First-principles data

Formula	Symmetry	System	Functional	Remark	Typical distance from Cl to the nearest Cl [Å]	Typical distance from Cl to the nearest Co [Å]	Typical distance from Cl to the nearest Si [Å]	Typical distance from Co to the nearest Co [Å]	Typical distance from Co to the nearest Si [Å]	Typical distance from Si to the nearest Si [Å]
cubic CoSi2	Fm-3m	random distribution of Cl on the Co sublattice, 12.1 per 100 lattice sites, or 36% of the Co sites	GGA-PBEsol	the lattice partly rebuilt itself on relaxing; a cell changed shape, which a film might not allow; not fully relaxed	3.09	3.38	2.23	3.70	2.22	2.42